Computed values

Task: estimate the r2SCAN+SOC result for MnFeB₈ (space group #10).
Answer: electronic DOS in a window of about ±0.4 eV centered on the Fermi energy 0.208 states/eV per atom, largest single-site spin moment (m_max) 0.724 Bohr magnetons, largest orbital moment magnitude on any atom 0.001 Bohr magnetons and MnB₄–FeB₄ mixing energy (Pnnm endmembers as reference) -3.239 meV atom⁻¹

Task: estimate the DFT-r2SCAN result for RhPdCuIn (space group F-43m).
Answer: electronic DOS in a window of about ±0.4 eV centered on the Fermi energy 0.312 states/eV per atom

Task: estimate the DFT-HSE06 result for the ordered Cd₀.₅Hg₀.₅Te(0 0 1) surface (space group #62) (18.0 Å slab).
Answer: electron affinity (EA) 3.78 eV

Q: What does DFT-r2SCAN give for substitutional indium on the aluminum site in TiCu₂Al (space group #225) (1 in every 8 substituted)?
A: The a is 6.012 Å, the ⟨d_NN⟩ (dopant site, 8-fold coordination) is 2.684 Å and the change in cell volume per atom is 1.434 %.

Q: What does DFT-HSE06 give for an isolated sheet of ordered W₀.₅Mo₀.₅S₀.₅Te₁.₅ (space group #11) (1-layer)?
A: The absorbed-to-incident intensity ratio I_abs/I_0 at 589 nm (free-standing film) is 8.001 % and the absorbed-to-incident intensity ratio I_abs/I_0 at 193 nm (free-standing film) is 14.62 %.

Q: What does r2SCAN+rVV10 give for substitutional cobalt on the nickel site in Ti₂Ni₂Zn₃ (space group #166) (1 in every 8 substituted)?
A: The electronic DOS in a window of about ±0.4 eV centered on the Fermi energy is 0.450 states/eV per atom.

Task: estimate the DFT-r2SCAN result for the NbVMo₃(0 0 1) surface (space group #63) (8.8 Å slab).
Answer: specific surface energy 2.79 J m⁻²

Task: estimate the DFT-HSE06 result for substitutional zinc on the bismuth site in Cs₂LaBiSe₄ (space group #10) (1 in every 4 substituted) (remark: doubtful: the k-mesh, or the interpolation on it, may be too coarse).
Answer: calculated width of the largest electronic gap close to E_F 2.579 eV and calculated energy separation between the highest filled and lowest empty states 0.000 eV